First-principles data

When Ga3 P2 Sb1 (I-4m2) is calculated with N12, the mean atomic volume is 22.4 Å3/atom.

When La3AlC (Pm-3m) is calculated with MACE-MPA-0 (machine-learned potential), the mean atomic volume is 26.7 Å3/atom.